Simulation summary

[PBEsol] wurtzite GaN co-doped with Mg (16.7% of cation sites) and Si (16.7% of cation sites), biaxially strained (+2%) (0001) film, single Ga₃₂Mg₈Si₈N₄₈ SQS, coherent polarization reversal through the layered hexagonal phase (remark: the same calculation in r2SCAN+rVV10 missed its lab check; real films switch at far lower fields): intrinsic Ec from the steepest slope of the path (forward) = 33.3 MV/cm, ideal coercive field from the steepest point of the switching energy profile, backward = 33.5 MV/cm
[RPBE on r²SCAN geometries] TaN (tantalum nitride) in P6̄2m, Ga replacing Ta (GaTa), lowest-energy inequivalent site, rich limits bounded by the elemental phases or spontaneous vacancy formation, competing compounds not considered (remark: not checked against measurements; may not be converged with the cell's size): heat of solution of bulk gallium at the Ta-rich limit = 3.06 eV, heat of solution of bulk gallium at the N-rich limit = 1.09 eV
[optB88-vdW//rev-vdW-DF2] reaction Co(EtCp)2(g) + Si2Cl6(g) + 8 H2(g) → CoSi2(s) + 7 C2H4(g) + 6 HCl(g) (remark: this method missed its lab check, putting depositions too far uphill): electronic contribution to the reaction energy = 5.16 eV, free energy change of the reaction at 200 °C, 1 bar of each gas = 2.58 eV, free energy change of the reaction at 300 °C, 1 bar of each gas = 1.95 eV, free energy change of the reaction at 400 °C, 1 bar of each gas = 1.34 eV
[LAK on r²SCAN geometries] gallium zinc oxide (amorphous, 2 Ga per 1 Zn), O atom (bonded to 1 Ga and 3 Zn; 2.94 Å from the defect) at interstitial H (charge -1; as H on metal; nearest metals Ga at 1.6 Å, Ga at 2.7 Å, Zn at 3.0 Å, Zn at 3.0 Å and Ga at 3.1 Å) (remark: such values missed their lab check; a learned potential made the glass; usually not the lowest form at this charge): nuclear quadrupole coupling constant C_Q of ¹⁷O = 2.51 MHz
[r²SCAN+rVV10//rev-vdW-DF2] elementary step Mo(PF₃)₄* + * → Mo(PF₃)₃* + PF₃* on Si-terminated Mo₅Si₃(110) (remark: the same calculation in rev-vdW-DF2 missed its lab check; no saddle was found on the path): barrier along the proposed path, relative to the adsorbed reactant = 0.65 eV
[r2SCAN] amorphous In-Ga-Zn oxide (In:Ga:Zn = 1:1:2), In atom (bonded to 6 O; 3.97 Å from the defect) at an O vacancy with one H 2.4 Å away (charge -1; as H on metal; the missing O was bonded to 1 In, 1 Ga and 2 Zn; the metals nearest to the vacant site are Zn at 1.5 Å, Zn at 1.6 Å, In at 2.0 Å, Ga at 3.0 Å and Ga at 3.6 Å) (remark: such values missed their lab check, which had only other elements; a learned potential made the glass; it may ionize in a larger cell; metals trap two of the electrons, and in HSE06 such forms are almost never as stable as charge +1; includes a lasting rearrangement of the glass): indium-115 quadrupolar coupling C_Q = -250 MHz, EFG asymmetry parameter η = 0.25
[ωB97M-V//ωB97X-D3(BJ)] gas-phase dissociation MnCp(CO)(OH2)⁺ → MnCp(CO)⁺ + H2O (remark: not checked against measurements): E_diss at 0 K = 0.97 eV
[rev-vdW-DF2] amorphous InGaZnO4 with 6.9 OH per nm², band of the O-H stretch of weakly hydrogen-bonded OH bonded to two Zn (one mode per cell) at the reacting site before the step O-H* + O-MoO2Cl* → (O)2MoO2* + HCl (earlier: MoO2Cl2 binds at O-H and loses Cl as HCl), 1.2 nm² cell (remark: one small patch, and a learned potential made the glass): mean bond distance of the stretching bonds = 0.976 angstrom
[rev-vdW-DF2] elementary step CHCHCHCC* + * → CHCHCC* + CH* on Al-terminated Ni₂Al₃(101̄1): r‡(C–C), breaking bond = 2.07 angstrom, modulus of the imaginary harmonic frequency of the transition structure on a rigid slab = 311 cm⁻¹, Q_ads^TS (Bader, net) = -5.07 e, ΔE_ZPE‡ for the forward reaction = -0.12 eV
[r²SCAN+rVV10//rev-vdW-DF2] Pt(CH3)2(CO)2 adsorbed on Si-terminated PtSi(011) (axes b < a < c) precovered with 3.8 CH3 per nm², 1.58 nm² cell (remark: the same calculation in rev-vdW-DF2 missed its lab check on clean surfaces; it may split as it lands): adsorption energy relative to that on the clean surface (positive = destabilized) = 0.10 eV
[optB88-vdW//rev-vdW-DF2] cyclo[CH2CH2CH2CH2CH2] adsorbed on Al/Cu-terminated θ-CuAl2(101) (remark: the same calculation in rev-vdW-DF2 missed its lab check): adsorption energy (negative values indicate binding) = -0.47 eV, E_f (vs. CH₄(g), H₂(g)) = 3.01 eV
[HSE06 on r²SCAN geometries] a-In–Ga–Zn–O with cation ratio In:Ga:Zn = 1:4:1, Ga atom (neighbours O at 1.86, 1.96, 2.01 and 2.03 Å; H at 1.57 Å; nearest metal Ga at 2.90 Å; 1.57 Å from the defect) at an O vacancy with one H 2.6 Å away (charge -1; as H on metal; the missing O was bonded to 1 In and 2 Ga; the metals nearest to the vacant site are Ga at 1.4 Å, In at 1.9 Å, Ga at 2.1 Å, Zn at 3.1 Å and Ga at 3.4 Å) (remark: such values missed their lab check; a learned potential made the glass; metals trap two of the electrons, and in HSE06 such forms are almost never as stable as charge +1): ⁷¹Ga quadrupole coupling constant (C_Q) = -27.3 MHz, EFG asymmetry parameter η = 0.71
[HSE06 ΔSCF on r²SCAN+rVV10 geometries] hydroxylated w-ZnO(0001) with a bridging OH coverage of 5.6 nm⁻², I atom (in I3Sn; bonded to Sn) of the adsorbed product of the step O-H* + SnI4 → O-SnI3* + HI, adsorption density 0.92 nm⁻² (remark: its lab check passed, but had no case like this; the slab has an unscreened polarization field; the slab's own field lowers the top's lines by roughly 0.2 eV against the substrate's; the product may have lower forms; less sure, as electrons probably drifted into a level that the hole pulls down): EB(I 3d5/2) (adsorbate-free surface E_vac = 0, calibrated to one experimental line) = 623.55 eV
[ωB97M-V/SMD//B3LYP-D4] the aqueous cleavage of the Si-O bond of Si(OSiH3)F2-OSiH3 (a cluster model of SiO2) by water, 4 further explicit waters, in pure water, associative path (remark: this method missed its lab check; the change with temperature is unreliable): largest free energy barrier at 80 °C measured from the reactants or any preceding minimum = 57.1 kJ/mol, per-bond log10 TST rate (rate in s⁻¹) in water alone at T = 80 °C = 4.4, largest free energy barrier at 160 °C measured from the reactants or any preceding minimum = 74.2 kJ/mol, per-bond log10 TST rate (rate in s⁻¹) in water alone at T = 160 °C = 4.0
[ωB97M-V/SMD//B3LYP-D4] Sc–N bond cleavage in ScF₂(H₂O)-NHSc(OH)₂(H₂O) (a cluster model of ScN) by F⁻ in aqueous solution, with 3 extra explicit water molecules and 1 M etchant, route where the new group first attaches to the metal (remark: this method missed its lab check; includes the metal's uptake of water; the metal may hold too few waters; forms with a further bridge, which can be much lower, were left out): electronic energy of the reactant complex relative to the isolated reactants = -163.9 kJ/mol, ΔE_elec of TS1 (Sc-F formation) vs. separated reactants = -137.6 kJ/mol, electronic energy of the uncleaved intermediate with a new non-water group attached to the metal, relative to the sum of the isolated reactant energies = -184.9 kJ/mol, electronic energy of TS2 (Sc-N bond cleavage and H transfer) relative to the separated reactants = -129.5 kJ/mol, relative electronic energy of the product complex (separated reactants set to zero) = -239.0 kJ/mol
[harmonic transition-state theory on r²SCAN+rVV10//rev-vdW-DF2] surface reaction CH₃NC(CH₃)O(ads) + O(ads) → CH₃C(O)NCH₂(ads) + OH(ads) on Ni(111) (remark: the same calculation in rev-vdW-DF2 missed its lab check on barriers; the program warned about an electronic state): log10(kf/s⁻¹) at 200 °C, per site at unit coverages = 0.1, log10(kf/s⁻¹) at 300 °C, per site at unit coverages = 2.2, log10(kf/s⁻¹) at 400 °C, per site at unit coverages = 3.8, log₁₀(k_−1/s⁻¹), reverse step, per site with θ = 1 for each reacting adsorbate, T = 300 °C = 2.2
[r²SCAN+rVV10] HfO₂:(Y,Mo) in the polar Pca2₁ phase, on 12.5% and 6.25% of cation sites respectively, fully relaxed, single Hf₂₆Y₄Mo₂O₆₄ SQS (remark: not checked against measurements): mean high-frequency relative permittivity = 4.87
[DD-PBE0 on HSE06 geometries] c-indium oxide, Ir replacing In (IrIn), charge +3, spin 3/2, on the In site with 6 O at a mean 2.18 Å, about S6 symmetry, nucleus: In with 6 O at 2.12 to 2.29 Å, 6.11 Å from the atom with the most spin, mean of 6 alike (remark: the isotropic part lacks core polarization): isotropic hyperfine coupling constant a_iso for ¹¹⁵In = -2.84 MHz, axial component of the ¹¹⁵In hyperfine tensor, (A∥ − a_iso)/2 = 0.15 MHz
[r²SCAN+rVV10] amorphous-phase LaAlO₃, reaction Al-O + NH3 → Al-NH2 + H-O of one molecule with one Al-O bond, search over bonds of this kind, lowest result (remark: this method missed its lab check on reaction energies; a learned potential made the glass; the search is unsure in glasses with a metal): reaction energy relative to the gas-phase molecule and the pristine glass (negative = exothermic) = -0.10 eV
[r²SCAN+rVV10] cobalt cluster (n = 4) on a bare AlN(101̄0) substrate, lowest-energy structure found, unreacted with the surface (remark: this method missed its lab check; the reference is hcp Co, though this method puts fcc lower): E_f/atom, referenced to the bulk metal = 1.47 eV
[B2GP-PLYP-D3(BJ)//ωB97X-D3(BJ)] gas-phase dissociative ionization e⁻ + Sc(NMe2)2(OH) → Sc(NMe2)2⁺ + OH + 2 e⁻ (remark: not checked against measurements): thermodynamic threshold energy at 0 K = 10.89 eV
[HSE06] N on O's site near the interface of Al2O3 on Al0.25Ga0.75N(0001), 0.7 Å into the amorphous Al2O3 from interface 1, the Ga face, (0001), of Al0.25Ga0.75N against Al2O3, at a site bonded to 2 Al + 1 Ga (remark: one site in one model; this method missed its lab check): Et − Ev (0/-1), a-Al₂O₃ = 2.73 eV, CTL (0/-1) depth below the a-Al₂O₃ CBM = 2.71 eV
[ωB97M-V//ωB97X-D3(BJ)] gaseous Ru(OOH)F4: energy of the S = 1/2 state relative to the S = 3/2 state = 0.8 kJ/mol
[PBEsol + non-self-consistent spin-orbit coupling on rescaled r²SCAN geometries] AuAl₂ (purple plague) in Fm3̄m (remark: not checked against measurements): bulk ballistic G/A along [011] (T = 300 K) = 0.666 ×10¹⁵ S/m²